DFT results

Compound; Symmetry; Theory; Shear modulus [GPa]; Young's modulus [GPa]
MnSc2O4; Fd-3m; r2SCAN+U; 68; 179